Simulation summary

- the aqueous conversion of [Ti(C3H3O4)2(OH)2(H2O)] (distorted octahedral, singlet, ligand bound by 3 carboxyl O, protonated at carboxyl O ×2) to [Ti(C3H2O4)(C3H3O4)(OH)(H2O)2] (octahedral, singlet, ligand bound by 3 carboxyl O, protonated at carboxyl O), balanced by liquid water; ligand, in any protonation state: malonate: PBE0-D3(BJ)/SMD//B3LYP-D4 with no outer waters (remark: not checked against measurements) standard free energy change ΔG° at 25 °C 0.6 kJ mol⁻¹
- the aqueous conversion of [Fe(NH3)2(OH)(H2O)2]⁺ (trigonal bipyramidal, quintet) to [Fe(NH3)2(OH)(H2O)]⁺ (tetrahedral, quintet), balanced by liquid water: PBE0-D3(BJ)/SMD//B3LYP-D4 with no outer waters (remark: not checked against measurements) standard free energy change ΔG° at 25 °C 1.2 kJ mol⁻¹
- aqueous conversion of [ZrF(H2O)7]³⁺ (dodecahedral, singlet) to [ZrF(H2O)8]³⁺ (tricapped trigonal prismatic, singlet), balanced with H2O(l): ωB97M-V/SMD//B3LYP-D4 with no outer waters (remark: not checked against measurements) standard free energy change ΔG° at 25 °C 18.5 kJ mol⁻¹
- the aqueous conversion of [Co(C3H4N2)(OH)(H2O)4]⁺ (octahedral, quartet, ligand bound by 1 ring N, protonated at ring N) to [Co(C3H4N2)(OH)(H2O)3]⁺ (trigonal bipyramidal, quartet, ligand bound by 1 ring N, protonated at ring N), balanced by liquid water; ligand, in any protonation state: pyrazole: r2SCAN-D4/SMD//B3LYP-D4 with no outer waters (remark: not checked against measurements) standard free energy change ΔG° at 25 °C 3.9 kJ mol⁻¹
- aqueous conversion of [SbF4(H2O)]⁻ (distorted square pyramidal, singlet) to [SbF4]⁻ (seesaw, singlet), balanced with H2O(l): ωB97M-V/SMD//B3LYP-D4 with no outer waters (remark: not checked against measurements) standard free energy change ΔG° at 25 °C -15.9 kJ mol⁻¹
- aqueous conversion of [Ce(C2O4)(H2O)6]²⁺ (square antiprismatic, singlet, ligand bound by 2 carboxyl O) to [Ce(C2HO4)(OH)(H2O)6]²⁺ (dodecahedral, singlet, ligand bound by 1 carboxyl O, protonated at carboxyl O), balanced by liquid water; ligand, in any protonation state: oxalate: LC-ωPBE-D3(BJ)/SMD//B3LYP-D4 with no outer waters (remark: not checked against measurements) standard free energy change ΔG° at 25 °C 14.1 kJ mol⁻¹
- aqueous conversion of [Co(NO3)2(H2O)3] (distorted pentagonal bipyramidal, quartet, ligand bound by 4 O) to [Co(NO3)2(H2O)4] (octahedral, quartet, ligand bound by 2 O), balanced by liquid water; ligand, in any protonation state: nitrate: LC-ωPBE-D3(BJ)/SMD//B3LYP-D4 with no outer waters (remark: not checked against measurements) standard free energy change ΔG° at 25 °C 5.5 kJ mol⁻¹
- the aqueous conversion of [Cu(C2F3O2)(H2O)5]⁺ (octahedral, doublet, ligand bound by 1 carboxyl O) to [Cu(C2F3O2)(H2O)3]⁺ (square planar, doublet, ligand bound by 1 carboxyl O), balanced by liquid water; ligand, in any protonation state: trifluoroacetate: ωB97M-V/SMD//B3LYP-D4 with no outer waters (remark: not checked against measurements) standard free energy change ΔG° at 25 °C 21.1 kJ mol⁻¹
- aqueous conversion of [ScF3(H2O)3] (octahedral, singlet) to [ScF3(H2O)4] (pentagonal bipyramidal, singlet), balanced with H2O(l): ωB97M-V/SMD//B3LYP-D4 with no outer waters (remark: not checked against measurements) standard free energy change ΔG° at 25 °C 25.7 kJ mol⁻¹
- aqueous conversion of [Ta(O2)2(OH)(H2O)3] (distorted dodecahedral, singlet, ligand bound by 4 O) to [Ta(HO2)(O2)(OH)2(H2O)] (pentagonal bipyramidal, singlet, ligand bound by 3 O and 1 OH, protonated at coordinated O), balanced by liquid water; ligand, in any protonation state: peroxide: r2SCAN-D4/SMD//B3LYP-D4 with no outer waters (remark: not checked against measurements) standard free energy change ΔG° at 25 °C 2.3 kJ mol⁻¹
- aqueous conversion of [Ti(PO4)(OH)3(H2O)]²⁻ (distorted octahedral, singlet, ligand bound by 2 phosphoryl O) to [Ti(PO4)(OH)3]²⁻ (trigonal bipyramidal, singlet, ligand bound by 2 phosphoryl O), balanced by liquid water; ligand, in any protonation state: phosphate: PBE0-D3(BJ)/SMD//B3LYP-D4 with no outer waters (remark: not checked against measurements) standard free energy change ΔG° at 25 °C -5.3 kJ mol⁻¹
- aqueous conversion of [Si(C2O4)2(OH)(H2O)]⁻ (octahedral, singlet, ligand bound by 4 carboxyl O) to [Si(C2HO4)(C2O4)(OH)2]⁻ (trigonal bipyramidal, singlet, ligand bound by 3 carboxyl O, protonated at carboxyl O), balanced by liquid water; ligand, in any protonation state: oxalate: PBE0-D3(BJ)/SMD//B3LYP-D4 with no outer waters (remark: not checked against measurements) standard free energy change ΔG° at 25 °C 9.1 kJ mol⁻¹
- the aqueous conversion of [Au(C2H4NO2)(H2O)] (linear, singlet, ligand bound by 1 amine N) to [Au(C2H5NO2)(OH)] (linear, singlet, ligand bound by 1 amine N, protonated at carboxyl O), balanced by liquid water; ligand, in any protonation state: glycinate: ωB97M-V/SMD//B3LYP-D4 with no outer waters (remark: not checked against measurements) standard free energy change ΔG° at 25 °C 1.3 kJ mol⁻¹
- aqueous conversion of [WO2(H3SiO4)(OH)(H2O)2] (distorted octahedral, singlet, ligand bound by 1 O, protonated at O ×3) to [WO(H3SiO4)(OH)3(H2O)] (octahedral, singlet, ligand bound by 1 O, protonated at O ×3), balanced by liquid water; ligand, in any protonation state: silicate: r2SCAN-D4/SMD//B3LYP-D4 with no outer waters (remark: not checked against measurements) standard free energy change ΔG° at 25 °C 9.6 kJ mol⁻¹
- aqueous conversion of [Zr(O2)(H2O)6]²⁺ (dodecahedral, singlet, ligand bound by 2 O) to [Zr(HO2)(OH)(H2O)5]²⁺ (dodecahedral, singlet, ligand bound by 1 O and 1 OH, protonated at coordinated O), balanced by liquid water; ligand, in any protonation state: peroxide: ωB97M-V/SMD//B3LYP-D4 with 12 explicit outer waters and a learned potential's vibrations (remark: not checked against measurements; unsure by about 10 kJ/mol) standard free energy change ΔG° at 25 °C 30.0 kJ mol⁻¹
- the aqueous conversion of [Cu(CH3O3S)(H2O)3] (roughly tetrahedral, singlet, ligand bound by 1 sulfuryl O) to [Cu(CH3O3S)(H2O)2] (T-shaped, singlet, ligand bound by 1 sulfuryl O), balanced by liquid water; ligand, in any protonation state: methanesulfonate: LC-ωPBE-D3(BJ)/SMD//B3LYP-D4 with no outer waters (remark: not checked against measurements) standard free energy change ΔG° at 25 °C -12.6 kJ mol⁻¹